HSE06 on r2SCAN geometries run on amorphous indium gallium zinc oxide with an atomic ratio of In:Ga:Zn = 2:3:1, O atom (bonded to 2 Ga and 1 Zn; 2.65 Å from the defect) at an O vacancy (charge +2; the missing O was bonded to 1 In and 2 Ga; nearest metals Ga at 1.9 Å, In at 2.0 Å, Ga at 2.2 Å, In at 2.9 Å and Ga at 3.6 Å) (remark: such values missed their lab check; a learned potential made the glass; includes a lasting rearrangement of the glass) finished: electric quadrupole coupling constant C_Q of the O-17 nucleus = 5.69 MHz
r2SCAN with semicore states run on amorphous indium gallium zinc oxide with an atomic ratio of In:Ga:Zn = 1:1:2, O atom (bonded to 2 In and 1 Ga at 1.83 to 2.16 Å), quenched, defect-free, sample ID 8 (remark: such values missed their lab check; a learned potential made the glass) finished: electric quadrupole coupling constant C_Q of the O-17 nucleus = 4.78 MHz
r2SCAN run on amorphous In-Ga-Zn oxide (In:Ga:Zn = 1:2:1), O atom (bonded to 1 In and 2 Ga; to 1 In, 2 Ga and 1 Zn without the defect; 2.68 Å from the defect) at an O vacancy (charge 0; the missing O was bonded to 2 In, 1 Ga and 1 Zn; nearest metals Zn at 1.7 Å, In at 2.1 Å, In at 2.1 Å, Ga at 2.5 Å and In at 3.3 Å) (remark: such values missed their lab check; a learned potential made the glass) finished: electric quadrupole coupling constant C_Q of the O-17 nucleus = 3.83 MHz, electric field gradient asymmetry parameter = 0.86
LAK on r2SCAN geometries run on amorphous indium gallium zinc oxide with an atomic ratio of In:Ga:Zn = 3:1:1, O atom (bonded to 2 In and 1 Ga; 2.75 Å from the defect) at an O vacancy with one H 3.6 Å away (charge -1; as H on metal; the missing O was bonded to 3 In; the metals nearest to the vacant site are Ga at 1.7 Å, In at 1.7 Å, In at 2.3 Å, In at 3.1 Å and In at 3.1 Å) (remark: such values missed their lab check; a learned potential made the glass; it may ionize in a larger cell; metals trap two of the electrons, and in HSE06 such forms are almost never as stable as charge +1) finished: electric quadrupole coupling constant C_Q of the O-17 nucleus = 4.62 MHz